First-principles data

formula  space group  method  result
SrLu2Se4  Pnma, orthorhombic  r²SCAN+rVV10 shifted to the HSE06 gap  index of refraction along a at a wavelength of 589 nm 2.63; refractive index along the b axis at 589 nm 2.70; refractive index at 589 nm for light polarized along c 2.68
Ba2Cd(HPO4)2(H2PO4)2  P21/c  r²SCAN shifted to the HSE06 gap  refractive index along the b axis at 589 nm 1.62; refractive index for 589 nm light polarised at an angle of 31° to the a-axis 1.63; principal index of refraction at λ = 589 nm with vibration direction 20° from c 1.66
Rb2Pb2Te2Se  C2/m, monoclinic  r²SCAN shifted to the HSE06 gap + SOC  refractive index approximately perpendicular to (001) at a wavelength of 589 nm 2.49; refractive index along the b axis at 589 nm 2.90; refractive index for 589 nm light polarised at an angle of 8° to the a-axis 2.97
Co2(TeO3)Cl2  P21/m, monoclinic  r²SCAN+U+rVV10 shifted to the HSE06 gap  principal index of refraction at λ = 589 nm with vibration direction 8° from c 1.99; refractive index along the b axis at 589 nm 2.02; n (λ = 589 nm, E nearly ⊥ bc) 2.14
Ti3Sn5S12  Pm, monoclinic  r²SCAN+rVV10 shifted to the HSE06 gap  principal index of refraction at λ = 589 nm with vibration direction 13° from c 4.05; refractive index along the b axis at 589 nm 4.02; refractive index for 589 nm light polarised at an angle of 14° to the a-axis 4.22
RbBe2(BO3)F2 (RBBF)  R-3c, rhombohedral  r²SCAN shifted to the HSE06 gap  ordinary refractive index at 589 nm 1.49; refractive index at 589 nm for light polarized along c 1.45
LiSO3Cl  C2/m  r²SCAN+rVV10 shifted to the HSE06 gap  n (λ = 589 nm, E nearly ⊥ bc) 1.55; refractive index along the b axis at 589 nm 1.56; principal index of refraction at λ = 589 nm with vibration direction 3° from c 1.68
Zn2SeS  P3m1, trigonal  r²SCAN shifted to the HSE06 gap  ordinary refractive index at 589 nm 2.48; refractive index at 589 nm for light polarized along c 2.50